Relaxed structures from a DFT study of SiH2I2 adsorbed on Si-terminated CoSi2(111) precovered with 1.3 iPr-amd per nm²

They can include metastable forms and reference structures, such as a clean host or a free molecule. Learned potentials proposed many of the starting structures, and made any amorphous part.

A slab (C16Co48H36I2N4Si97), relaxed in rev-vdW-DF2 with the first 72 atoms held:
203
Lattice="13.1029 0 0 -6.5515 11.3475 0 0 0 30" pbc="T T F"
Si 4.368 0 6
Si 10.919 0 6
Si 1.092 1.891 6
Si 7.643 1.891 6
Si -2.184 3.783 6
Si 4.368 3.783 6
Si 1.092 5.674 6
Si 7.643 5.674 6
Si -2.184 7.565 6
Si 4.368 7.565 6
Si -5.46 9.456 6
Si 1.092 9.456 6
Co 2.184 0 6.772
Co 8.735 0 6.772
Co -1.092 1.891 6.772
Co 5.46 1.891 6.772
Co 2.184 3.783 6.772
Co 8.735 3.783 6.772
Co -1.092 5.674 6.772
Co 5.459 5.674 6.772
Co -4.368 7.565 6.772
Co 2.184 7.565 6.772
Co -1.092 9.456 6.772
Co 5.459 9.456 6.772
Si 0 0 7.544
Si 6.551 0 7.544
Si 3.276 1.891 7.544
Si 9.827 1.891 7.544
Si 0 3.783 7.544
Si 6.551 3.783 7.544
Si -3.276 5.674 7.544
Si 3.276 5.674 7.544
Si 0 7.565 7.544
Si 6.551 7.565 7.544
Si -3.276 9.456 7.544
Si 3.276 9.456 7.544
Si 2.184 0 9.088
Si 8.735 0 9.088
Si -1.092 1.891 9.088
Si 5.46 1.891 9.088
Si 2.184 3.783 9.088
Si 8.735 3.783 9.088
Si -1.092 5.674 9.088
Si 5.459 5.674 9.088
Si -4.368 7.565 9.088
Si 2.184 7.565 9.088
Si -1.092 9.456 9.088
Si 5.459 9.456 9.088
Co 0 0 9.861
Co 6.551 0 9.861
Co 3.276 1.891 9.861
Co 9.827 1.891 9.861
Co 0 3.783 9.861
Co 6.551 3.783 9.861
Co -3.276 5.674 9.861
Co 3.276 5.674 9.861
Co 0 7.565 9.861
Co 6.551 7.565 9.861
Co -3.276 9.456 9.861
Co 3.276 9.456 9.861
Si 4.368 0 10.633
Si 10.919 0 10.633
Si 1.092 1.891 10.633
Si 7.643 1.891 10.633
Si -2.184 3.783 10.633
Si 4.368 3.783 10.633
Si 1.092 5.674 10.633
Si 7.643 5.674 10.633
Si -2.184 7.565 10.633
Si 4.368 7.565 10.633
Si -5.46 9.456 10.633
Si 1.092 9.456 10.633
Si 6.542 0.018 12.19
Si 3.265 1.887 12.18
Si 9.817 1.895 12.183
Si -0.009 3.765 12.19
Si 6.556 3.785 12.185
Si 3.281 5.682 12.179
Si 9.825 5.662 12.178
Si 0.008 7.575 12.179
Si 6.57 7.564 12.189
Si -3.277 9.464 12.185
Si 3.277 9.46 12.179
Si -6.548 11.344 12.183
Co 10.918 0.006 12.924
Co 4.365 3.782 12.917
Co 1.097 5.676 12.922
Co -2.183 7.563 12.915
Co 4.377 7.574 12.929
Co 1.097 9.474 12.933
Co 4.35 0.005 12.953
Co 1.091 1.87 12.971
Co 7.64 1.907 12.959
Co 10.899 3.77 12.97
Co 7.654 5.66 12.955
Co -5.448 9.463 12.953
Si 8.735 0.019 13.722
Si 5.444 1.897 13.718
Si 12.008 1.885 13.728
Si 2.178 3.777 13.678
Si -1.091 5.667 13.659
Si 5.461 5.68 13.696
Si -4.356 7.556 13.71
Si 2.19 7.576 13.707
Si -1.088 9.464 13.69
Si 5.469 9.466 13.709
Si 8.729 3.781 13.794
Si -4.367 11.34 13.789
Si 4.346 3.808 15.21
Si 1.117 5.7 15.226
Si -2.149 7.562 15.208
Si 4.371 7.608 15.237
Si 1.13 9.488 15.242
Si 4.352 11.332 15.207
Si 4.352 0.004 15.269
Si 1.105 1.859 15.291
Si 7.627 1.899 15.268
Si 10.89 3.778 15.287
Si 7.647 5.663 15.269
Si 7.647 9.443 15.258
Co -1.071 5.688 15.93
Co 8.746 0.051 16.044
Co 5.418 1.903 16.028
Co 12.009 1.886 16.047
Co 2.19 3.792 15.96
Co 5.441 5.714 15.996
Co -4.34 7.538 16.015
Co 2.204 7.594 16.019
Co -1.05 9.466 15.985
Co 5.48 9.483 16.02
Co 8.692 3.783 16.183
Co -4.352 11.299 16.172
Si 0.011 3.799 16.61
Si 6.429 3.818 16.6
Si 0.019 7.572 16.648
Si -3.184 9.368 16.593
Si 6.544 0.011 16.682
Si 13.027 0.017 16.744
Si -3.248 5.679 16.716
Si 3.265 5.679 16.658
Si 6.565 7.568 16.673
Si 3.285 9.496 16.707
Si 3.267 1.899 16.753
Si 9.893 1.861 16.775
N 1.292 0.011 18.046
N 9.198 3.079 18.086
H 7.373 2.115 18.188
H -5.153 9.298 18.213
N 2.581 1.912 18.53
N -2.878 5.156 18.495
H -2.348 7.117 18.704
H 4.629 8.043 18.702
C 1.533 1.18 18.811
H 3.923 3.437 18.829
C 8.077 2.499 18.944
C 10.043 3.91 18.86
C -5.18 10.126 18.941
H -0.246 5.609 19.031
H 7.176 4.487 19.111
H -3.008 10.371 19.118
H 9.101 0.602 19.293
H 5.771 10.043 19.324
H 1.647 4.407 19.376
C -2.31 6.233 19.367
H 2.768 6.493 19.376
C 3.207 2.89 19.47
C 7.376 3.598 19.731
C -3.881 10.118 19.741
H -0.354 0.91 19.765
C 8.427 1.295 19.817
H 0.249 2.574 19.752
C -0.85 6.087 19.816
Si 3.794 7.471 19.79
C 6.721 9.855 19.847
C 0.54 1.526 19.878
H 10.849 2.25 19.918
H 7.495 0.737 20.005
H 4.701 1.405 20.043
H -0.438 7.095 19.979
H 6.409 3.223 20.09
C 10.683 3.32 20.079
C 2.301 3.93 20.12
H 6.744 8.786 20.112
H 8.822 6.686 20.187
H -3.725 9.112 20.152
H -1.463 3.804 20.286
C 3.999 2.106 20.519
C -3.258 6.487 20.54
H 7.951 3.918 20.614
H 2.953 4.699 20.553
H -3.922 10.818 20.588
H 8.855 1.559 20.795
H -0.74 5.535 20.761
H 6.743 10.419 20.791
H 0.94 1.396 20.897
H 1.7 3.528 20.945
H 10.049 3.433 20.972
I 2.593 9.259 20.997
H 4.562 2.811 21.146
H -2.902 7.358 21.109
H 3.328 1.536 21.18
H 9.816 5.635 21.235
I 5.324 6.332 21.405

A slab (C16Co48H36I2N4Si97), relaxed in rev-vdW-DF2 with the first 72 atoms held:
203
Lattice="13.1029 0 0 -6.5515 11.3475 0 0 0 30" pbc="T T F"
Si 4.368 0 6
Si 10.919 0 6
Si 1.092 1.891 6
Si 7.643 1.891 6
Si -2.184 3.783 6
Si 4.368 3.783 6
Si 1.092 5.674 6
Si 7.643 5.674 6
Si -2.184 7.565 6
Si 4.368 7.565 6
Si -5.46 9.456 6
Si 1.092 9.456 6
Co 2.184 0 6.772
Co 8.735 0 6.772
Co -1.092 1.891 6.772
Co 5.46 1.891 6.772
Co 2.184 3.783 6.772
Co 8.735 3.783 6.772
Co -1.092 5.674 6.772
Co 5.459 5.674 6.772
Co -4.368 7.565 6.772
Co 2.184 7.565 6.772
Co -1.092 9.456 6.772
Co 5.459 9.456 6.772
Si 0 0 7.544
Si 6.551 0 7.544
Si 3.276 1.891 7.544
Si 9.827 1.891 7.544
Si 0 3.783 7.544
Si 6.551 3.783 7.544
Si -3.276 5.674 7.544
Si 3.276 5.674 7.544
Si 0 7.565 7.544
Si 6.551 7.565 7.544
Si -3.276 9.456 7.544
Si 3.276 9.456 7.544
Si 2.184 0 9.088
Si 8.735 0 9.088
Si -1.092 1.891 9.088
Si 5.46 1.891 9.088
Si 2.184 3.783 9.088
Si 8.735 3.783 9.088
Si -1.092 5.674 9.088
Si 5.459 5.674 9.088
Si -4.368 7.565 9.088
Si 2.184 7.565 9.088
Si -1.092 9.456 9.088
Si 5.459 9.456 9.088
Co 0 0 9.861
Co 6.551 0 9.861
Co 3.276 1.891 9.861
Co 9.827 1.891 9.861
Co 0 3.783 9.861
Co 6.551 3.783 9.861
Co -3.276 5.674 9.861
Co 3.276 5.674 9.861
Co 0 7.565 9.861
Co 6.551 7.565 9.861
Co -3.276 9.456 9.861
Co 3.276 9.456 9.861
Si 4.368 0 10.633
Si 10.919 0 10.633
Si 1.092 1.891 10.633
Si 7.643 1.891 10.633
Si -2.184 3.783 10.633
Si 4.368 3.783 10.633
Si 1.092 5.674 10.633
Si 7.643 5.674 10.633
Si -2.184 7.565 10.633
Si 4.368 7.565 10.633
Si -5.46 9.456 10.633
Si 1.092 9.456 10.633
Si 6.567 0.025 12.184
Si 3.285 1.867 12.185
Si 9.825 1.895 12.17
Si -0.035 3.778 12.186
Si 6.553 3.789 12.175
Si -3.264 5.699 12.185
Si 3.267 5.672 12.176
Si 6.56 7.537 12.185
Si -0.005 7.57 12.172
Si -3.276 9.458 12.176
Si 3.243 9.451 12.186
Si 6.545 11.342 12.177
Co 1.089 1.889 12.919
Co 4.362 3.78 12.913
Co 1.079 5.671 12.925
Co 4.365 7.563 12.921
Co 7.638 9.447 12.915
Co 4.357 11.344 12.925
Co 7.662 1.933 12.968
Co 10.874 3.789 12.979
Co 7.667 5.644 12.974
Co -2.17 7.604 12.974
Co 1.05 9.462 12.975
Co -2.159 11.316 12.965
Si 8.733 0.008 13.678
Si 5.462 1.895 13.684
Si 12.001 1.886 13.677
Si 2.174 3.776 13.686
Si -1.095 5.682 13.679
Si 5.455 5.669 13.696
Si -4.367 7.566 13.701
Si 2.173 7.56 13.683
Si 5.45 9.448 13.691
Si -4.372 11.339 13.685
Si 8.737 3.789 13.84
Si -1.087 9.459 13.835
Si 1.087 1.875 15.223
Si 4.333 3.781 15.202
Si 1.097 5.647 15.243
Si 4.362 7.551 15.227
Si 7.605 9.444 15.204
Si 4.375 11.321 15.242
Si 7.689 1.939 15.283
Si 10.876 3.748 15.309
Si 7.643 5.648 15.285
Si -2.139 7.614 15.291
Si 1.055 9.425 15.304
Si -2.178 11.313 15.273
Co 5.457 1.879 15.97
Co 12.01 1.866 15.956
Co 2.18 3.759 15.995
Co -1.092 5.653 15.952
Co 5.453 5.663 15.998
Co 2.176 7.54 15.966
Co 8.73 7.551 15.997
Co 5.453 9.433 16
Co -4.37 11.331 15.98
Co 2.187 11.329 15.95
Co 8.721 3.78 16.408
Co -1.098 9.464 16.393
Si 6.62 0.078 16.592
Si 3.273 1.882 16.625
Si -0.005 3.754 16.637
Si 6.424 3.76 16.626
Si -3.209 5.746 16.605
Si -3.401 9.438 16.63
Si 3.272 9.427 16.643
Si 3.277 5.66 16.667
Si 6.538 7.569 16.681
Si 6.561 11.328 16.658
Si 9.852 1.819 16.764
Si 0.026 7.499 16.769
H 7.644 5.594 18.227
H -2.187 11.308 18.223
H 10.942 0.145 18.382
N -1.189 9.527 18.433
N 8.715 3.863 18.452
H 1.001 5.78 18.456
N 9.871 1.868 18.574
N -0.071 7.514 18.579
C 7.995 5.009 19.091
C -1.842 10.708 19.079
H 6.583 0.472 19.196
C 10.562 0.731 19.24
C 9.304 2.929 19.192
C -0.715 8.538 19.182
H 6.19 3.793 19.334
H -3.315 6.234 19.323
C 0.611 6.4 19.286
H 2.223 10.85 19.332
H -1.191 5.206 19.418
H 2.473 7.5 19.41
H -0.697 1.859 19.47
H -3.626 9.501 19.49
I 2.701 2.994 19.708
C 5.697 0.271 19.821
C 6.717 4.613 19.847
H -3.817 11.235 19.785
H 6.033 5.476 19.861
C 8.873 5.987 19.884
C -3.116 10.393 19.887
C 11.81 1.127 20.036
H 5.212 1.239 20.014
H 8.309 6.925 20.013
C 3.068 11.124 19.981
C -0.338 5.477 20.059
C 1.852 6.863 20.059
H 12.435 0.231 20.181
H 3.619 10.202 20.225
H 0.197 4.551 20.314
H 2.45 5.985 20.344
C 9.42 3.038 20.692
C -0.949 8.478 20.671
H -0.505 11.221 20.785
H 9.22 0.183 20.923
H 10.355 3.563 20.946
H 6.885 4.306 20.89
H 9.159 5.622 20.88
H -1.908 7.97 20.862
H 11.584 1.539 21.029
H -0.719 5.912 20.993
H 1.625 7.421 20.979
H -2.928 10.237 20.959
H 8.589 3.592 21.127
H -1 9.468 21.122
H 9.452 2.052 21.159
H -0.166 7.916 21.179
Si 2.612 2.578 22.156
H 2.032 1.228 22.402
H 1.782 3.627 22.814
I 4.833 2.618 23.243

A slab (C16Co48H36I2N4Si97), relaxed in rev-vdW-DF2 with the first 72 atoms held:
203
Lattice="13.1029 0 0 -6.5515 11.3475 0 0 0 30" pbc="T T F"
Si 4.368 0 6
Si 10.919 0 6
Si 1.092 1.891 6
Si 7.643 1.891 6
Si -2.184 3.783 6
Si 4.368 3.783 6
Si 1.092 5.674 6
Si 7.643 5.674 6
Si -2.184 7.565 6
Si 4.368 7.565 6
Si -5.46 9.456 6
Si 1.092 9.456 6
Co 2.184 0 6.772
Co 8.735 0 6.772
Co -1.092 1.891 6.772
Co 5.46 1.891 6.772
Co 2.184 3.783 6.772
Co 8.735 3.783 6.772
Co -1.092 5.674 6.772
Co 5.459 5.674 6.772
Co -4.368 7.565 6.772
Co 2.184 7.565 6.772
Co -1.092 9.456 6.772
Co 5.459 9.456 6.772
Si 0 0 7.544
Si 6.551 0 7.544
Si 3.276 1.891 7.544
Si 9.827 1.891 7.544
Si 0 3.783 7.544
Si 6.551 3.783 7.544
Si -3.276 5.674 7.544
Si 3.276 5.674 7.544
Si 0 7.565 7.544
Si 6.551 7.565 7.544
Si -3.276 9.456 7.544
Si 3.276 9.456 7.544
Si 2.184 0 9.088
Si 8.735 0 9.088
Si -1.092 1.891 9.088
Si 5.46 1.891 9.088
Si 2.184 3.783 9.088
Si 8.735 3.783 9.088
Si -1.092 5.674 9.088
Si 5.459 5.674 9.088
Si -4.368 7.565 9.088
Si 2.184 7.565 9.088
Si -1.092 9.456 9.088
Si 5.459 9.456 9.088
Co 0 0 9.861
Co 6.551 0 9.861
Co 3.276 1.891 9.861
Co 9.827 1.891 9.861
Co 0 3.783 9.861
Co 6.551 3.783 9.861
Co -3.276 5.674 9.861
Co 3.276 5.674 9.861
Co 0 7.565 9.861
Co 6.551 7.565 9.861
Co -3.276 9.456 9.861
Co 3.276 9.456 9.861
Si 4.368 0 10.633
Si 10.919 0 10.633
Si 1.092 1.891 10.633
Si 7.643 1.891 10.633
Si -2.184 3.783 10.633
Si 4.368 3.783 10.633
Si 1.092 5.674 10.633
Si 7.643 5.674 10.633
Si -2.184 7.565 10.633
Si 4.368 7.565 10.633
Si -5.46 9.456 10.633
Si 1.092 9.456 10.633
Si 6.559 0.007 12.182
Si 3.273 1.901 12.178
Si 9.824 1.881 12.182
Si -0.002 3.789 12.181
Si 6.577 3.786 12.192
Si -3.276 5.68 12.182
Si 3.273 5.677 12.181
Si -0.006 7.58 12.188
Si 6.565 7.563 12.181
Si -3.279 9.455 12.182
Si 3.274 9.46 12.182
Si 6.54 11.331 12.191
Co 4.366 0.01 12.91
Co 1.085 1.892 12.923
Co 4.376 3.789 12.925
Co 10.911 3.782 12.925
Co 1.086 5.685 12.929
Co 4.375 7.57 12.923
Co 1.097 9.471 12.947
Co 7.656 1.88 12.962
Co 7.666 5.687 12.976
Co -2.196 7.569 12.95
Co -5.45 9.441 12.957
Co 4.35 11.336 12.972
Si 2.177 0.003 13.69
Si 5.465 1.9 13.697
Si 12.005 1.885 13.68
Si 2.181 3.79 13.697
Si 8.743 3.774 13.732
Si -1.099 5.677 13.71
Si 5.472 5.675 13.684
Si 2.188 7.574 13.703
Si 5.468 9.445 13.723
Si -1.096 9.468 13.693
Si 8.731 -0.001 13.792
Si -4.362 7.571 13.793
Si 4.347 0.04 15.193
Si 1.084 1.915 15.23
Si -2.165 3.761 15.221
Si 4.354 3.8 15.232
Si 1.087 5.679 15.237
Si 4.383 7.536 15.218
Si 1.097 9.448 15.248
Si 7.654 1.873 15.283
Si 7.678 5.691 15.294
Si -2.18 7.556 15.253
Si -5.448 9.439 15.278
Si 4.339 11.329 15.29
Co 2.17 0.033 15.991
Co 5.439 1.918 16.001
Co 12.006 1.886 15.961
Co 2.177 3.795 16.002
Co 8.757 3.768 16.048
Co -1.113 5.67 16.023
Co 5.468 5.674 15.967
Co 2.197 7.579 16.012
Co 5.468 9.432 16.035
Co -1.097 9.464 15.985
Co -4.324 7.592 16.182
Co 2.138 11.318 16.179
Si 6.436 0.031 16.616
Si 6.559 3.784 16.648
Si 0.005 7.556 16.641
Si -3.246 9.577 16.605
Si -6.549 11.345 16.647
Si 3.263 1.905 16.694
Si 9.82 1.881 16.747
Si -0.004 3.785 16.662
Si 9.853 5.586 16.749
Si 3.277 5.679 16.659
Si 3.348 9.389 16.721
Si 6.561 7.57 16.751
N 9.178 6.765 18.069
N 2.673 10.536 18.057
H -2.167 7.849 18.216
H 0.867 9.538 18.209
N 10.177 1.29 18.519
N 6.881 6.969 18.53
C 10.101 0.014 18.809
H 10.613 3.254 18.844
C 8.029 6.406 18.822
H 4.963 7.572 18.858
C 1.604 9.906 18.944
H -0.291 1.926 19.043
H 4.988 5.017 19.019
C -2.866 7.42 18.954
H 7.218 0.503 19.234
H 2.636 7.99 19.183
H -4.103 9.212 19.176
H 5.528 2.685 19.303
H -1.708 5.589 19.263
C 10.705 2.332 19.45
C 5.712 7.023 19.459
H 7.401 4.574 19.701
H 5.449 11.004 19.694
H 9.143 4.872 19.785
C -2.033 6.476 19.829
C -3.455 8.559 19.781
C 2.025 8.689 19.775
H 4.33 9.637 19.777
C 0.932 10.954 19.819
H 4.509 0.491 19.85
C -0.936 2.229 19.879
C 8.166 5.346 19.871
C 5.066 5.703 19.874
C 4.4 10.721 19.862
H -1.118 7.016 20.124
H 1.109 8.144 20.054
H -0.614 3.232 20.2
H 4.043 5.917 20.218
H -2.634 9.177 20.178
H 0.008 10.532 20.241
Si 4.708 1.904 20.265
H 8.721 2.554 20.343
H 6.516 8.836 20.38
I 2.506 2.93 20.564
H -4.035 8.183 20.639
H -0.783 1.546 20.727
C 9.769 2.45 20.655
H 5.593 5.208 20.702
C 6.074 7.876 20.679
H 2.544 8.957 20.707
H 1.57 11.263 20.661
H -2.545 6.173 20.753
H 8.042 5.726 20.898
H 4.124 11.019 20.886
H 9.845 1.575 21.316
H 10.05 3.332 21.251
H 6.782 7.356 21.339
H 5.165 8.069 21.269
I 5.916 1.938 22.444

A slab (C16Co48H36I2N4Si97), relaxed in rev-vdW-DF2 with the first 72 atoms held:
203
Lattice="13.1029 0 0 -6.5515 11.3475 0 0 0 30" pbc="T T F"
Si 4.368 0 6
Si 10.919 0 6
Si 1.092 1.891 6
Si 7.643 1.891 6
Si -2.184 3.783 6
Si 4.368 3.783 6
Si 1.092 5.674 6
Si 7.643 5.674 6
Si -2.184 7.565 6
Si 4.368 7.565 6
Si -5.46 9.456 6
Si 1.092 9.456 6
Co 2.184 0 6.772
Co 8.735 0 6.772
Co -1.092 1.891 6.772
Co 5.46 1.891 6.772
Co 2.184 3.783 6.772
Co 8.735 3.783 6.772
Co -1.092 5.674 6.772
Co 5.459 5.674 6.772
Co -4.368 7.565 6.772
Co 2.184 7.565 6.772
Co -1.092 9.456 6.772
Co 5.459 9.456 6.772
Si 0 0 7.544
Si 6.551 0 7.544
Si 3.276 1.891 7.544
Si 9.827 1.891 7.544
Si 0 3.783 7.544
Si 6.551 3.783 7.544
Si -3.276 5.674 7.544
Si 3.276 5.674 7.544
Si 0 7.565 7.544
Si 6.551 7.565 7.544
Si -3.276 9.456 7.544
Si 3.276 9.456 7.544
Si 2.184 0 9.088
Si 8.735 0 9.088
Si -1.092 1.891 9.088
Si 5.46 1.891 9.088
Si 2.184 3.783 9.088
Si 8.735 3.783 9.088
Si -1.092 5.674 9.088
Si 5.459 5.674 9.088
Si -4.368 7.565 9.088
Si 2.184 7.565 9.088
Si -1.092 9.456 9.088
Si 5.459 9.456 9.088
Co 0 0 9.861
Co 6.551 0 9.861
Co 3.276 1.891 9.861
Co 9.827 1.891 9.861
Co 0 3.783 9.861
Co 6.551 3.783 9.861
Co -3.276 5.674 9.861
Co 3.276 5.674 9.861
Co 0 7.565 9.861
Co 6.551 7.565 9.861
Co -3.276 9.456 9.861
Co 3.276 9.456 9.861
Si 4.368 0 10.633
Si 10.919 0 10.633
Si 1.092 1.891 10.633
Si 7.643 1.891 10.633
Si -2.184 3.783 10.633
Si 4.368 3.783 10.633
Si 1.092 5.674 10.633
Si 7.643 5.674 10.633
Si -2.184 7.565 10.633
Si 4.368 7.565 10.633
Si -5.46 9.456 10.633
Si 1.092 9.456 10.633
Si 0.005 -0.001 12.182
Si 6.541 0.023 12.191
Si 3.267 1.882 12.181
Si 9.82 1.902 12.181
Si -0.01 3.764 12.191
Si 6.557 3.786 12.182
Si -3.274 5.669 12.182
Si 3.282 5.676 12.181
Si 0.009 7.567 12.178
Si 6.568 7.568 12.188
Si -3.274 9.463 12.182
Si 3.28 9.456 12.181
Co 10.922 0.009 12.923
Co 4.371 3.775 12.923
Co 1.094 5.669 12.922
Co -2.174 7.566 12.913
Co 4.38 7.567 12.93
Co 1.093 9.465 12.924
Co 4.349 0.003 12.96
Co 1.09 1.869 12.972
Co 7.643 1.917 12.974
Co 10.901 3.783 12.959
Co 7.654 5.666 12.95
Co -5.449 9.468 12.95
Si 8.731 0.01 13.677
Si 5.447 1.892 13.727
Si 11.996 1.892 13.726
Si 2.18 3.775 13.674
Si -1.086 5.669 13.696
Si 5.466 5.669 13.707
Si -4.356 7.567 13.698
Si 2.192 7.566 13.698
Si -1.087 9.464 13.697
Si 5.466 9.464 13.707
Si 8.737 3.789 13.793
Si -4.367 11.343 13.794
Si 4.336 3.786 15.219
Si 1.114 5.68 15.227
Si -2.142 7.565 15.196
Si 4.377 7.566 15.238
Si 1.113 9.451 15.229
Si 4.336 11.345 15.219
Si 1.087 1.857 15.29
Si 7.638 1.925 15.29
Si 10.896 3.785 15.281
Si 7.636 5.673 15.254
Si 7.636 9.458 15.253
Si -2.206 11.345 15.281
Co 8.73 0.003 15.956
Co 5.432 1.897 16.041
Co 11.983 1.884 16.039
Co 2.178 3.777 15.951
Co -1.058 5.678 16
Co 5.467 5.652 16.018
Co -4.356 7.564 15.992
Co 2.2 7.565 16.008
Co -1.059 9.45 16.001
Co 5.467 9.476 16.018
Co 8.734 3.831 16.183
Co -4.368 11.298 16.184
Si 6.545 0.001 16.65
Si -0.006 3.781 16.646
Si -3.189 5.757 16.62
Si 6.542 7.564 16.643
Si -3.19 9.374 16.619
Si 13.011 0.03 16.732
Si 3.268 1.887 16.746
Si 9.82 1.897 16.745
Si 6.458 3.754 16.733
Si 3.281 5.67 16.655
Si 0.023 7.565 16.683
Si 3.28 9.46 16.658
N 1.249 0.031 18.063
N 7.801 3.748 18.063
H 7.839 5.81 18.215
H -5.265 9.317 18.215
N 9.115 1.848 18.513
N 2.564 1.931 18.513
H 10.577 0.461 18.818
C 1.51 1.212 18.811
C 8.062 2.568 18.812
H 4.026 3.317 18.82
H 1.728 4.518 18.996
C 7.807 4.989 18.951
C -5.297 10.138 18.951
H 1.725 10.611 19
H 9.972 4.84 19.209
H 5.635 5.059 19.222
H 5.634 10.068 19.221
H -3.132 10.287 19.211
H -1.832 7.557 19.305
C 9.734 0.839 19.427
C 3.182 2.941 19.428
H 0.661 7.554 19.586
H 0.27 2.674 19.744
H -0.385 1.03 19.752
H 6.826 1.107 19.752
H 6.167 2.749 19.753
C 2.34 4.152 19.833
C 9.067 5.053 19.801
C 6.555 5.232 19.801
C 6.553 9.896 19.801
C -4.037 10.074 19.802
C 2.34 10.976 19.834
C 0.529 1.613 19.868
C 7.082 2.169 19.87
H 3.026 4.965 20.12
H 6.551 6.296 20.088
H 6.549 8.832 20.089
H 3.026 10.162 20.119
H 9.171 6.066 20.22
Si -0.674 7.557 20.237
H -3.934 9.061 20.221
H 4.364 1.356 20.365
H 10.917 2.424 20.362
H 9.031 4.348 20.647
H -4.073 10.778 20.648
C 10.305 1.558 20.653
C 3.752 2.221 20.655
H 1.694 3.948 20.695
H 6.538 4.643 20.73
H 6.536 10.486 20.729
H 1.697 11.181 20.7
H 0.912 1.473 20.892
H 7.466 2.315 20.894
H 10.927 0.857 21.229
H 4.374 2.923 21.231
H 2.952 1.873 21.324
H 9.506 1.907 21.323
I -0.833 5.555 21.695
I -0.829 9.564 21.688
